GaP, H<sub>i</sub>–v<sub>Ga</sub> pair, charge 0, spin 1, about C3v symmetry, nucleus: P with 1 H at 1.41 Å and 3 Ga at 2.36 Å, 3.94 Å from the atom with the most spin by HSE06 (remark: the isotropic part lacks core polarization) => isotropic ³¹P hyperfine coupling a -12.5 MHz, axial ³¹P hyperfine coupling b (A∥ = a + 2b) -1.01 MHz
InP, v<sub>In</sub>–S<sub>P</sub> pair, charge 0, spin 1, about Cs symmetry, nucleus: P with 4 In at 2.56 to 2.57 Å, 4.07 Å from the atom with the most spin, mean of 2 alike by HSE06 (remark: the ground state is unsure; the isotropic part lacks core polarization) => isotropic ³¹P hyperfine coupling a 16.8 MHz, axial ³¹P hyperfine coupling b (A∥ = a + 2b) 7.90 MHz